Relaxed structures from a DFT study of the Pd3Si-terminated Fe2P-type Pd2Si(0001) / 7.4 O atoms per nm² / Pd3Si2-terminated Fe2P-type Pd2Si(0001) junction

They can include metastable forms and reference structures, such as a clean host or a free molecule. Learned potentials proposed many of the starting structures, and made any amorphous part.

One of the parted halves (O8Pd76Si40), relaxed in r2SCAN with the first 42 atoms held:
124
Lattice="11.2092 0 0 -5.6046 9.7074 0 0 0 41" pbc="T T F"
Pd 3.873 1.589 29.466
Pd -0.248 2.255 29.466
Pd 7.995 2.255 29.466
Si 2.005 3.111 29.466
Si 5.742 3.111 29.466
Pd -1.731 4.824 29.466
Pd 2.39 5.491 29.466
Pd 5.357 5.491 29.466
Si -3.599 6.347 29.466
Si 0.137 6.347 29.466
Pd 3.873 8.06 29.466
Pd -3.215 8.727 29.466
Pd -0.248 8.727 29.466
Si -5.468 9.583 29.466
Si 2.005 9.583 29.466
Pd 9.478 0.564 31.217
Pd 1.668 1.149 31.217
Pd 6.079 1.149 31.217
Si -1.731 3.111 31.217
Pd 3.873 3.8 31.217
Pd 0.475 4.385 31.217
Pd 7.272 4.385 31.217
Si 3.873 6.347 31.217
Pd -1.731 7.036 31.217
Pd 1.668 7.621 31.217
Pd 6.079 7.621 31.217
Si -1.731 9.583 31.217
Pd 3.873 1.589 32.967
Pd -0.248 2.255 32.967
Pd 7.995 2.255 32.967
Si 2.005 3.111 32.967
Si 5.742 3.111 32.967
Pd -1.731 4.824 32.967
Pd 2.39 5.491 32.967
Pd 5.357 5.491 32.967
Si -3.599 6.347 32.967
Si 0.137 6.347 32.967
Pd 3.873 8.06 32.967
Pd -3.215 8.727 32.967
Pd -0.248 8.727 32.967
Si -5.468 9.583 32.967
Si 2.005 9.583 32.967
O 5.98 4.179 17.838
O 1.091 7.469 17.758
O 1.32 4.756 18.03
O -5.124 9.016 17.956
O 0.948 2.011 18.076
Si 1.659 6.252 18.628
Pd 2.829 8.724 18.705
Si 0.856 3.435 18.846
Si 0.88 0.595 18.918
Si 5.093 8.079 18.919
Si 6 3.162 19.034
Pd 7.945 1.721 19.236
O -0.71 3.686 19.226
Pd 6.191 5.913 19.217
Pd -0.039 8.868 19.163
O 2.413 0.348 19.434
Pd -2.288 5.393 19.522
Pd 3.656 6.329 19.81
O 1.73 3.289 20.204
Pd 10.168 0.476 20.407
Si -1.636 2.972 20.436
Si 3.625 0.009 20.487
Pd 5.612 1.404 20.616
Pd 4.339 3.854 20.743
Pd 1.353 7.219 20.785
Si 1.944 9.595 20.76
Pd 7.262 3.844 20.979
Pd -1.427 7.4 21.091
Si -3.602 6.342 21.2
Pd 5.723 7.757 21.153
Si 1.926 3.182 21.857
Pd -0.306 2.329 22.339
Pd -1.752 4.82 22.329
Pd 2.572 5.426 22.33
Pd 3.612 1.598 22.423
Si 0.168 6.225 22.53
Pd 3.316 8.474 22.546
Pd -3.26 8.748 22.476
Si -5.493 9.68 22.502
Pd 7.923 1.577 22.562
Si 5.652 3.047 22.565
Pd 5.612 5.505 22.622
Pd 0.292 9.03 22.63
Pd 0.553 4.331 24.065
Si 3.882 6.373 24.114
Pd -1.48 7.103 24.148
Pd 1.546 1.106 24.246
Si -1.699 3.101 24.154
Pd 7.298 4.085 24.198
Pd 5.894 7.835 24.203
Si -1.751 9.604 24.164
Pd 9.862 0.615 24.346
Pd 5.81 1.483 24.337
Pd 3.95 3.792 24.262
Pd 1.502 7.205 24.276
Si 1.985 9.568 24.547
Si -3.578 6.329 25.258
Pd -1.745 4.863 25.894
Pd 5.441 5.555 25.891
Pd 3.678 8.109 25.925
Pd -3.191 8.626 25.914
Pd -0.107 8.831 25.93
Pd 3.758 1.56 26.038
Pd 8.022 2.064 25.965
Pd -0.221 2.37 26.041
Si 2.005 3.118 25.966
Pd 2.446 5.425 26.025
Si 5.752 3.126 26.103
Si 0.147 6.367 26.102
Si -5.468 9.573 26.096
Pd 1.629 1.063 27.736
Si -1.78 3.118 27.682
Pd 3.956 3.822 27.726
Pd 7.254 4.318 27.7
Si 3.897 6.387 27.672
Pd -1.633 7.043 27.716
Pd 6.017 7.694 27.703
Si -1.709 9.536 27.682
Pd 9.588 0.547 27.761
Pd 6.028 1.24 27.763
Pd 0.432 4.452 27.754
Pd 1.61 7.548 27.771

One of the parted halves (Pd63Si28), relaxed in r2SCAN with the first 39 atoms held:
91
Lattice="11.2092 0 0 -5.6046 9.7074 0 0 0 41" pbc="T T F"
Si 7.473 0 6.5
Pd 1.868 0.689 6.5
Pd 5.267 1.274 6.5
Pd 9.679 1.274 6.5
Si 1.868 3.236 6.5
Pd 7.473 3.925 6.5
Pd -0.338 4.509 6.5
Pd 4.074 4.509 6.5
Si -3.736 6.472 6.5
Pd 1.868 7.16 6.5
Pd -1.531 7.745 6.5
Pd 5.267 7.745 6.5
Si 0 0 8.251
Si 3.736 0 8.251
Pd 7.473 1.713 8.251
Pd 0.385 2.379 8.251
Pd 3.352 2.379 8.251
Si -1.868 3.236 8.251
Si 5.605 3.236 8.251
Pd 1.868 4.949 8.251
Pd -2.253 5.615 8.251
Pd 5.989 5.615 8.251
Si 0 6.472 8.251
Si 3.736 6.472 8.251
Pd -3.736 8.185 8.251
Pd 0.385 8.851 8.251
Pd 3.352 8.851 8.251
Si 7.473 0 10.001
Pd 1.868 0.689 10.001
Pd 5.267 1.274 10.001
Pd 9.679 1.274 10.001
Si 1.868 3.236 10.001
Pd 7.473 3.925 10.001
Pd -0.338 4.509 10.001
Pd 4.074 4.509 10.001
Si -3.736 6.472 10.001
Pd 1.868 7.16 10.001
Pd -1.531 7.745 10.001
Pd 5.267 7.745 10.001
Pd 7.522 1.725 11.744
Si 5.6 3.247 11.668
Pd 5.98 5.676 11.747
Si -0.002 6.468 11.686
Pd 3.322 8.801 11.725
Si -5.6 9.697 11.664
Pd 3.312 2.335 11.766
Pd 0.366 2.42 11.75
Pd 1.922 4.916 11.75
Pd -2.281 5.605 11.788
Pd -3.686 8.181 11.752
Pd 0.357 8.885 11.758
Si -1.869 9.706 11.814
Si 3.741 6.461 11.907
Si -1.87 3.258 11.986
Pd 1.711 7.113 13.436
Si 7.527 0.024 13.47
Pd 1.683 0.674 13.526
Pd 9.813 1.089 13.455
Pd 5.347 1.423 13.49
Pd 7.264 3.929 13.467
Pd 4.183 4.368 13.461
Pd -0.248 4.664 13.476
Pd 5.348 7.91 13.452
Si 1.826 3.208 13.567
Si -3.755 6.509 13.592
Pd -1.525 7.695 13.559
Pd 0.431 8.941 15.124
Pd 7.652 1.753 15.198
Pd 3.272 2.265 15.216
Si 5.595 3.23 15.245
Pd 2.003 4.932 15.225
Si 0.01 6.435 15.213
Pd 3.296 8.702 15.179
Si 11.183 0.034 15.305
Pd 0.266 2.443 15.314
Pd -2.327 5.501 15.255
Pd 5.933 5.738 15.257
Pd -3.71 8.246 15.328
Si -1.841 9.677 15.441
Si 3.743 6.407 15.932
Si -1.841 3.276 16.123
Pd -1.346 7.666 16.744
Pd 5.357 1.352 16.784
Pd 9.655 1.015 16.947
Pd 7.202 3.874 16.873
Pd 4.229 4.282 16.868
Pd -0.204 4.791 16.897
Pd 1.668 7.157 16.881
Pd 5.25 7.952 16.897
Si 1.894 9.699 16.982
Pd 0.346 8.976 18.44

One of the parted halves (O8Pd75Si41), relaxed in r2SCAN with the first 42 atoms held:
124
Lattice="11.2092 0 0 -5.6046 9.7074 0 0 0 41" pbc="T T F"
Pd 3.873 1.589 29.466
Pd -0.248 2.255 29.466
Pd 7.995 2.255 29.466
Si 2.005 3.111 29.466
Si 5.742 3.111 29.466
Pd -1.731 4.824 29.466
Pd 2.39 5.491 29.466
Pd 5.357 5.491 29.466
Si -3.599 6.347 29.466
Si 0.137 6.347 29.466
Pd 3.873 8.06 29.466
Pd -3.215 8.727 29.466
Pd -0.248 8.727 29.466
Si -5.468 9.583 29.466
Si 2.005 9.583 29.466
Pd 9.478 0.564 31.217
Pd 1.668 1.149 31.217
Pd 6.079 1.149 31.217
Si -1.731 3.111 31.217
Pd 3.873 3.8 31.217
Pd 0.475 4.385 31.217
Pd 7.272 4.385 31.217
Si 3.873 6.347 31.217
Pd -1.731 7.036 31.217
Pd 1.668 7.621 31.217
Pd 6.079 7.621 31.217
Si -1.731 9.583 31.217
Pd 3.873 1.589 32.967
Pd -0.248 2.255 32.967
Pd 7.995 2.255 32.967
Si 2.005 3.111 32.967
Si 5.742 3.111 32.967
Pd -1.731 4.824 32.967
Pd 2.39 5.491 32.967
Pd 5.357 5.491 32.967
Si -3.599 6.347 32.967
Si 0.137 6.347 32.967
Pd 3.873 8.06 32.967
Pd -3.215 8.727 32.967
Pd -0.248 8.727 32.967
Si -5.468 9.583 32.967
Si 2.005 9.583 32.967
O -3.94 9.617 17.533
O 6.789 7.003 17.667
O 3.93 1.618 17.851
Si 6.241 8.485 18.173
Si 2.437 1.124 18.316
O 1.462 2.428 18.299
Pd 4.785 4.647 18.481
Pd 4.041 8.712 18.659
Pd 7.473 1.184 18.805
Si 5.188 2.258 18.781
Si 6.63 5.998 19.03
O -0.957 3.188 19.174
O 0.959 4.922 19.206
Si 0.658 3.34 19.365
Pd -2.406 5.276 19.592
O 2.645 0.475 19.777
Si 8.927 2.585 19.995
Pd 6.748 3.661 20.06
Pd 3.574 6.43 20.127
Si 1.234 6.161 20.285
Pd 1.633 8.489 20.336
Pd 5.93 7.836 20.515
Pd 5.739 1.154 20.835
O 1.114 2.809 20.83
Pd -1.013 7.249 20.782
Si -1.842 9.644 20.842
Pd 9.416 0.442 20.858
Pd 4.025 3.662 20.903
Si -3.415 6.437 21.362
Pd 7.989 2.367 22.263
Si 1.917 3.077 22.303
Pd 5.706 5.572 22.281
Pd -1.835 4.926 22.429
Pd 2.32 5.413 22.386
Pd -3.247 8.582 22.405
Pd -0.416 2.188 22.496
Si 5.729 3.145 22.477
Pd 3.837 7.946 22.473
Si 5.65 9.504 22.506
Si 2.036 9.602 22.503
Pd 3.723 1.569 22.656
Si 0.106 6.317 22.739
Pd -0.179 8.823 22.739
Si 9.397 3.127 24.143
Pd 0.473 4.264 24.118
Si 3.968 6.303 24.141
Pd 9.277 0.549 24.192
Pd 1.488 0.957 24.162
Pd 6.104 1.366 24.204
Pd 4.119 3.887 24.155
Pd 7.189 4.274 24.264
Pd -1.696 7.035 24.312
Pd 1.699 7.536 24.252
Pd 6.038 7.7 24.265
Si -1.865 9.531 24.255
Pd 3.819 1.611 25.9
Pd -0.291 2.224 25.931
Si 1.957 3.082 25.937
Pd -1.703 4.796 25.947
Pd 2.4 5.423 25.917
Si -3.581 6.316 25.864
Pd -0.213 8.793 25.932
Pd 8.018 2.266 26.032
Si 5.736 3.131 26.027
Pd 5.371 5.537 26.013
Si 0.155 6.355 25.964
Pd 3.848 8.042 25.984
Pd -3.223 8.697 26.039
Si -5.488 9.556 26.014
Si 2.021 9.6 26.02
Pd 9.485 0.554 27.741
Pd 1.665 1.169 27.716
Pd 6.045 1.191 27.713
Si -1.709 3.12 27.722
Pd 3.883 3.79 27.716
Pd 0.493 4.359 27.715
Pd 7.299 4.436 27.729
Si 3.846 6.335 27.71
Pd -1.67 7.028 27.707
Pd 1.634 7.569 27.698
Si -1.718 9.599 27.703
Pd 6.06 7.641 27.755

One of the parted halves (Pd61Si28), relaxed in r2SCAN with the first 39 atoms held:
89
Lattice="11.2092 0 0 -5.6046 9.7074 0 0 0 41" pbc="T T F"
Si 7.473 0 6.5
Pd 1.868 0.689 6.5
Pd 5.267 1.274 6.5
Pd 9.679 1.274 6.5
Si 1.868 3.236 6.5
Pd 7.473 3.925 6.5
Pd -0.338 4.509 6.5
Pd 4.074 4.509 6.5
Si -3.736 6.472 6.5
Pd 1.868 7.16 6.5
Pd -1.531 7.745 6.5
Pd 5.267 7.745 6.5
Si 0 0 8.251
Si 3.736 0 8.251
Pd 7.473 1.713 8.251
Pd 0.385 2.379 8.251
Pd 3.352 2.379 8.251
Si -1.868 3.236 8.251
Si 5.605 3.236 8.251
Pd 1.868 4.949 8.251
Pd -2.253 5.615 8.251
Pd 5.989 5.615 8.251
Si 0 6.472 8.251
Si 3.736 6.472 8.251
Pd -3.736 8.185 8.251
Pd 0.385 8.851 8.251
Pd 3.352 8.851 8.251
Si 7.473 0 10.001
Pd 1.868 0.689 10.001
Pd 5.267 1.274 10.001
Pd 9.679 1.274 10.001
Si 1.868 3.236 10.001
Pd 7.473 3.925 10.001
Pd -0.338 4.509 10.001
Pd 4.074 4.509 10.001
Si -3.736 6.472 10.001
Pd 1.868 7.16 10.001
Pd -1.531 7.745 10.001
Pd 5.267 7.745 10.001
Si -0.005 0.008 11.732
Si 3.747 0.018 11.672
Pd 0.413 2.343 11.736
Si -1.858 3.231 11.698
Si 3.72 6.47 11.717
Pd -3.75 8.197 11.687
Pd 0.41 8.814 11.745
Pd 3.339 8.879 11.747
Pd 7.44 1.709 11.785
Pd 3.378 2.403 11.751
Si 5.611 3.264 11.8
Pd 1.838 4.908 11.776
Pd 5.982 5.636 11.82
Pd -2.235 5.655 11.758
Si 0.009 6.442 11.9
Pd 1.97 0.68 13.45
Pd 5.187 1.127 13.539
Pd 9.663 1.304 13.509
Pd 7.616 3.927 13.492
Pd -0.438 4.317 13.469
Pd 4.006 4.512 13.537
Si -3.657 6.624 13.492
Pd 1.999 7.111 13.457
Pd 5.32 7.942 13.496
Pd -1.609 7.979 13.472
Si 1.883 3.171 13.584
Si 1.809 9.67 13.556
Pd 6.044 5.682 15.014
Pd 7.339 1.714 15.225
Pd -2.138 5.739 15.155
Si 3.695 6.468 15.201
Pd 3.273 8.877 15.233
Pd 0.473 2.274 15.263
Pd 3.424 2.302 15.333
Si 9.289 3.218 15.26
Si 5.593 3.299 15.285
Pd 1.753 4.881 15.273
Pd -3.783 8.37 15.318
Pd 0.407 8.684 15.322
Si -1.769 9.655 15.334
Si 5.471 9.699 15.435
Si 0.081 6.422 16.079
Pd 7.478 4.084 16.747
Pd 4.191 4.687 16.706
Pd 9.609 1.388 16.773
Pd 5.215 7.59 16.802
Pd -0.568 4.285 16.863
Si 7.417 6.5 16.894
Pd 2.187 7.05 16.935
Pd -1.698 7.743 16.945

One of the parted halves (O8Pd77Si41), relaxed in r2SCAN with the first 42 atoms held:
126
Lattice="11.2092 0 0 -5.6046 9.7074 0 0 0 41" pbc="T T F"
Pd 3.873 1.589 29.466
Pd -0.248 2.255 29.466
Pd 7.995 2.255 29.466
Si 2.005 3.111 29.466
Si 5.742 3.111 29.466
Pd -1.731 4.824 29.466
Pd 2.39 5.491 29.466
Pd 5.357 5.491 29.466
Si -3.599 6.347 29.466
Si 0.137 6.347 29.466
Pd 3.873 8.06 29.466
Pd -3.215 8.727 29.466
Pd -0.248 8.727 29.466
Si -5.468 9.583 29.466
Si 2.005 9.583 29.466
Pd 9.478 0.564 31.217
Pd 1.668 1.149 31.217
Pd 6.079 1.149 31.217
Si -1.731 3.111 31.217
Pd 3.873 3.8 31.217
Pd 0.475 4.385 31.217
Pd 7.272 4.385 31.217
Si 3.873 6.347 31.217
Pd -1.731 7.036 31.217
Pd 1.668 7.621 31.217
Pd 6.079 7.621 31.217
Si -1.731 9.583 31.217
Pd 3.873 1.589 32.967
Pd -0.248 2.255 32.967
Pd 7.995 2.255 32.967
Si 2.005 3.111 32.967
Si 5.742 3.111 32.967
Pd -1.731 4.824 32.967
Pd 2.39 5.491 32.967
Pd 5.357 5.491 32.967
Si -3.599 6.347 32.967
Si 0.137 6.347 32.967
Pd 3.873 8.06 32.967
Pd -3.215 8.727 32.967
Pd -0.248 8.727 32.967
Si -5.468 9.583 32.967
Si 2.005 9.583 32.967
O 3.839 0.574 17.383
O 6.243 7.301 17.406
O 1.155 0.206 17.781
Pd 5.604 1.524 18.021
Si 2.543 0.962 18.212
Si 5.885 8.619 18.211
O 2.199 2.579 18.253
Si 6.036 3.611 18.832
Pd -0.205 8.578 18.763
O 1.199 5 18.891
Pd 6.458 5.872 18.916
Pd 3.617 8.339 18.85
Si 7.434 0.097 18.953
Pd 8.029 2.376 18.981
Si 1.357 3.429 19.327
Pd -1.961 5.082 19.317
Si 0.202 6.257 19.304
O -0.115 2.795 19.501
O 2.762 0.542 19.79
Pd 3.915 6.066 20.218
Si -1.465 2.976 20.465
Pd 4.531 3.442 20.606
Pd 5.791 8.028 20.592
Pd 1.578 7.721 20.654
Si -1.645 9.604 20.685
Pd 9.213 0.537 20.78
Pd 6.142 0.98 20.797
O 2.117 3.357 20.786
Pd -1.408 7.167 20.843
Pd 7.162 4.134 20.901
Si -3.677 6.447 21.087
Pd -1.629 4.724 22.239
Pd 2.356 5.587 22.403
Pd 3.77 8.024 22.446
Pd -3.246 8.582 22.354
Pd -0.291 2.191 22.474
Si 1.985 3.097 22.474
Pd 5.522 5.638 22.483
Si 5.689 9.53 22.459
Pd 3.895 1.555 22.572
Pd 8.029 2.247 22.586
Si 0.14 6.363 22.613
Pd -0.234 8.783 22.634
Si 2.01 9.608 22.636
Si 5.762 3.191 22.699
Pd 1.581 0.982 24.096
Pd 3.818 3.866 24.097
Pd 0.507 4.364 24.093
Si 3.875 6.369 24.149
Si -1.697 3.191 24.184
Pd 7.331 4.408 24.235
Si -1.835 9.508 24.218
Pd 9.469 0.504 24.274
Pd 6.101 1.163 24.33
Pd -1.63 6.987 24.254
Pd 1.663 7.63 24.318
Pd 5.973 7.819 24.266
Si -3.587 6.33 25.833
Pd 3.82 1.611 25.902
Pd -0.226 2.26 25.92
Si 5.751 3.123 25.927
Pd 5.347 5.497 25.901
Pd 8.035 2.274 25.985
Si 1.993 3.116 25.983
Pd -1.68 4.815 25.978
Pd 2.387 5.469 25.957
Si 0.142 6.366 26.012
Pd 3.836 8.031 26.033
Pd -3.218 8.698 25.989
Pd -0.271 8.758 26.012
Si -5.482 9.575 26.015
Si 2.003 9.597 26.059
Pd 9.504 0.573 27.724
Pd 1.66 1.146 27.721
Pd 6.043 1.213 27.7
Si -1.716 3.116 27.716
Pd 3.913 3.792 27.707
Pd 0.492 4.365 27.737
Pd 7.278 4.431 27.7
Si 3.884 6.313 27.711
Pd -1.738 7.026 27.737
Pd 1.643 7.593 27.735
Pd 6.098 7.577 27.715
Si -1.751 9.609 27.712
